{"compound": "AlN", "space_group": "P6₃mc", "system": "N-site Si at an IDB* on the (101̄0) plane, charge -1", "method": "HSE06 on r²SCAN geometries", "remark": "not checked against measurements", "segregation energy (on the site nearest the fault plane, negative if bound) [eV]": 0.070, "segregation energy (on the lowest site near the fault, negative if bound) [eV]": -0.014}
{"compound": "polar orthorhombic (Pca21) Hf₀.₅Zr₀.₅O₂ with Al on 12.5% of the cation sites and compensating vacancies on 3.12% of the O sites", "system": "(111) film at 0% biaxial strain, one quasi-random Hf14Zr14Al4O62 cell, single domain, axis 1 the long one and 3 along the polarization as counted from fluorite", "method": "PBEsol", "remark": "not checked against measurements; a more distorted form of the stress-free polar phase is lower; linear only in small strains", "piezoelectric constant e33 [C/m²]": -2.78, "piezoelectric constant e31 [C/m²]": -1.00, "piezoelectric constant e32 [C/m²]": -1.57, "piezoelectric constant e15 [C/m²]": -0.19, "piezoelectric constant e24 [C/m²]": 0.65}
{"compound": "a Si dangling bond (backed by three N) near the interface of Si3N4 on the polar faces of GaN", "system": "5.1 Å into the amorphous Si3N4 from interface 2, the N face, (000-1), of GaN against Si3N4, total charge 0, reaction: Si-H + H′2 → Si-H′ + HH′", "method": "r2SCAN", "remark": "one path at one site in one model; not checked against measurements", "reaction energy (final less initial state) [eV]": 0.00}
{"compound": "CoAl", "space_group": "Pm3̄m", "system": "one Cl atom captured by the Co monovacancy, Cl next to 8 Al and 5 Co, including the vacancy's formation, Cl taken from HCl with release of H2, removed Co referred to the pure element", "method": "r2SCAN", "remark": "not checked against measurements; run without spin, though r2SCAN would give the crystal moments", "solution energy (without zero-point energy) [eV]": 5.80, "solution energy (with zero-point energy) [eV]": 5.78}
{"compound": "NiAl", "space_group": "Pm3̄m", "system": "in compression along [110], other stresses relaxed", "method": "RPBE", "true compressive stress (at 0.8% compressive strain) [GPa]": 1.46, "true compressive stress (at 2% compressive strain) [GPa]": 3.56, "true compressive stress (at 4% compressive strain) [GPa]": 6.77, "true compressive stress (at 6% compressive strain) [GPa]": 9.59, "true compressive stress (at 8% compressive strain) [GPa]": 11.8, "true compressive stress (at 10% compressive strain) [GPa]": 13.3}
{"compound": "alpha-GeTe", "space_group": "R3m", "system": "Ni on Ge's site", "method": "r²SCAN+rVV10 with HSE06 band edges", "remark": "spin-orbit coupling matters here, and is left out; a charge may not be stable; less sure for a partly filled d or f shell; this method missed its lab check", "transition level above valence band (0/-2) [eV]": 0.20, "transition level below conduction band (0/-2) [eV]": 0.52}
{"compound": "clean (110) facet of W", "system": "Mo(CO)6 adsorbed on a full inhibitor layer of octylphosphonic acid (bound by OctPO3H2 → PC8H18O3* + ½ H2; 5.4 per nm²), less one molecule per cell,, 1.48 nm² cell", "method": "r²SCAN+rVV10", "remark": "not checked against measurements; includes a rearrangement of the surface; the reference layer relaxed to a lower form", "molecular adsorption energy (negative if bound) [eV]": -0.54}
{"compound": "bare Mo(110) versus methylated amorphous SiO2 (a model of SiOCH), with 2.8 Si-CH3 and 1.4 OH per nm²", "system": "initial uptake of Mo(C6H6)2 with no inhibitor, precursor at 10 Pa", "method": "transition-state theory on rev-vdW-DF2//r²SCAN+rVV10 (no better than guessing on published processes)", "remark": "this method missed its lab check on sticking probabilities; first steps on ideal surfaces, not a film's selectivity; one patch of a glass that a learned potential made; the slab may have a lower form; this approach missed its lab check on selectivity; uptake on Mo(110) may be too high; uptake on SiOCH may be too low", "log10 of the uptake rate on Mo(110) over that on SiOCH (150 °C)": 14.7}